clean monoclinic ZrO₂(1̄11) surface, surface Zr atom (bonded to 5 O, and to Cl of the adsorbate; 0.8 Å below the adsorbate-free surface's top heavy atom) beside the adsorbed product of the step TiCl3* → TiCl2* + Cl* (earlier: TiCl4 dissociates at its bond to Cl), coverage 0.75 per nm² by r2SCAN ΔSCF on r2SCAN+rVV10 geometries (remark: its lab check passed, but had no case like this; the product may have lower forms; less sure for a transition metal in a compound) -> ΔEB(Zr 3d5/2) relative to the substrate line 0.04 eV, initial-state part of BE(Zr 3d5/2) − BE(substrate Zr 3d5/2) -0.11 eV, final-state (screening) contribution to the Zr 3d5/2 binding energy shift from the substrate line 0.15 eV